DFT results

Al3InP2As2 (space group P1)
functional: hybrid DFT (HSE06)
theoretical VBM–CBM gap: 2.15 eV

W2MoS3Se3 (space group Cm), sheet, 2 layers
functional: optB86b-vdW
remark: doubtful
valence band maximum below the vacuum level: 4.99 eV

orthorhombic ordered Sc0.625Al0.25In0.125N (space group Cmm2, No. 35)
functional: PET-MAD-S 1.6+D3(BJ) (machine-learned potential)
formation energy per atom: -1.74 eV atom⁻¹

alpha-Al2O3(10-11) surface (space group R-3c, No. 167), d_slab = 6.0 Å
functional: r²SCAN+D3(BJ)
conduction band minimum below the vacuum level: 2.50 eV
measured: Al2O3 (phase not stated): electron affinity 1.92 eV

Al4N3F3 (space group C2), (100) surface, 8.2 Å film
functional: DFT (PBE)
theoretical VBM–CBM gap: 2.38 eV

hexagonal SiC(10-10) surface (space group P6_3/mmc, No. 194), d_slab = 12.4 Å
functional: DFT (PBEsol)
⟨dNN⟩: 1.996 angstrom
separation of the film's two opposite outermost atomic planes: 11.28 angstrom
minimum atomic pair distance r_min: 1.953 angstrom

Ti2Pt2GeSi (space group R3m)
functional: MACE-MPA-0+D3(BJ) (machine-learned potential)
Hill-averaged shear modulus GH: 58.88 GPa
E_VRH: 159.7 GPa
single-crystal elastic constant C11: 266.6 GPa
single-crystal elastic constant C12: 147.3 GPa
single-crystal elastic constant C13: 140.4 GPa
single-crystal elastic constant C33: 278.6 GPa

B3 AlSb(1 1 0) surface, d_slab = 13.2 Å
functional: DFT (r2SCAN)
surface energy γ: 0.66 J/m^2

trigonal HfSSe (space group P3m1, No. 156)
functional: HSE06@PBE
theoretical VBM–CBM gap: 1.32 eV

tetragonal Cu2As(1 0 0) surface (space group P4/nmm, No. 129), d_slab = 7.5 Å
functional: DFT (PBEsol)
surface energy γ: 1.04 J/m^2

rhombohedral WSTe (space group R3m, No. 160), freestanding sheet, layer count 4
functional: DFT (r2SCAN)
remark: doubtful
E_vac − EF: 5.85 eV

B2 ScRu (space group Pm-3m), (110) surface, 11.2 Å film
functional: DFT (PBE)
remark: doubtful: it includes the strain energy of another functional's geometry
surface energy γ: 1.76 J/m^2

B2 MnNi(1 1 0) surface (space group Pm-3m, No. 221), d_slab = 6.1 Å
functional: DFT (PBE)
remark: doubtful: it includes the strain energy of another functional's geometry
surface energy γ: 1.75 J/m^2

SnGe (space group P63mc), (10-10) surface, 11.1 Å film, hydrogen-capped
functional: DFT (LDA)
valence band maximum below the vacuum level: 4.47 eV

trigonal ordered ScIn0.5Ga0.5O3 (space group P-3m1, No. 164)
functional: DFT (PBEsol)
theoretical direct band gap: 2.122 eV

fluorite-type CoSi2 (space group Fm-3m), Ni substituting for Co, 1 in 8
functional: DFT (r2SCAN)
electronic density of states near the Fermi level (within about 0.4 eV): 0.300 states/eV per atom

ZrSiTe (space group P4/nmm), (100) surface, 14.9 Å film
functional: DFT (PBE)
remark: doubtful: it includes the strain energy of another functional's geometry
surface energy γ: 1.33 J/m^2

orthorhombic Ni3Fe2(0 0 1) surface (space group Immm, No. 71), d_slab = 19.0 Å
functional: DFT (PBE)
E_vac − EF: 4.43 eV

rhombohedral In7Al2Ni6 (space group R3, No. 146)
functional: DFT (LDA)
electronic density of states near the Fermi level (within about 0.4 eV): 0.352 states/eV per atom

rhombohedral ordered AlP0.2As0.8 (space group R3m, No. 160), neutral antisite arsenic on the aluminum sublattice (site 2 of 5), 40 atoms/cell
functional: DFT (LDA)
total magnetic moment per cell: 0.003 Bohr magnetons
maximum atom-resolved spin moment: 0.000 Bohr magnetons

rhombohedral ZrHfCN (space group R3m, No. 160), neutral nitrogen monovacancy, 28-atom supercell, elemental reference states
functional: optB88-vdW
remark: doubtful: it includes the strain energy of another functional's geometry
defect formation enthalpy ΔHf: 3.53 eV

orthorhombic ordered Hf0.25Ti0.75N (space group Cmmm, No. 65)
functional: DFT (PBE)
volume per atom: 10.2 Å³/atom

hexagonal ordered Ta0.5Nb0.5C (space group P-6m2, No. 187)
functional: DFT (PBE)
incompressibility: 280 GPa

monoclinic CoOsSb4 (space group P2/m, No. 10)
functional: PET-OMat-S (machine-learned potential)
Hill-averaged shear modulus GH: 71.48 GPa
E_VRH: 176.4 GPa

tetragonal CuBiSeO(1 0 0) surface (space group P4/nmm, No. 129), d_slab = 3.9 Å
functional: DFT (r2SCAN)
surface energy γ: 0.44 J/m^2

cubic HfSiO4(1 1 0) surface (space group F-43m, No. 216), d_slab = 11.7 Å
functional: PBE0@PBE
theoretical VBM–CBM gap: 3.39 eV
measured: bulk HfSiO4 (amorphous): band gap 6.0 eV

Bi4S3Te3 (space group Cm)
functional: PBE+D3(BJ)
volume per atom: 29.1 Å³/atom

monoclinic In4B2P3As3 (space group Cm, No. 8)
functional: DFT (r2SCAN)
formation energy per atom: -0.13 eV atom⁻¹

ZnS (space group R3m), (11-20) surface, 7.7 Å film
functional: DFT (PBE)
conduction band minimum below the vacuum level: 3.64 eV
measured: ZnS (phase not stated): electron affinity 3.9 eV (300 K)

trigonal B3N2P (space group P3m1, No. 156), sulfur dopant on a nitrogen site (site 2 of 2), sublattice concentration 1/8
functional: DFT (r2SCAN)
electronic density of states near the Fermi level (within about 0.4 eV): 0.093 states/eV per atom

NbWCr2N2 (space group P4mm), (110) surface, 4.2 Å film
functional: MACE-MPA-0 (machine-learned potential)
surface energy γ: 1.90 J/m^2

β-PbF2(1 1 1) surface, d_slab = 10.4 Å
functional: DFT (PBE)
valence band maximum below the vacuum level: 6.72 eV